Formula  Space group  Case  Method  Result
ZrNiGe  P4/nmm  -  BLYP  DOS near EF (about ±0.4 eV) 0.593 states/eV per atom
Hf2RhAu3  P4mm  Mn-on-Hf substitution (next to 6 Au and 4 Rh), sublattice concentration 1/8  r²SCAN  DOS near EF (about ±0.4 eV) 0.439 states/eV per atom; spin polarisation in the vicinity of the Fermi level 7.82 %; total spin magnetic moment of the cell 4.448 μ_B; maximum atom-resolved spin moment 4.287 μ_B
MgAg5Zn2  I4/mcm  neutral Zn vacancy, 32-atom cell  HSE  DOS near EF (about ±0.4 eV) 0.242 states/eV per atom
A15 V3Au  Pm-3n  -  MS-PBEl  DOS near EF (about ±0.4 eV) 1.332 states/eV per atom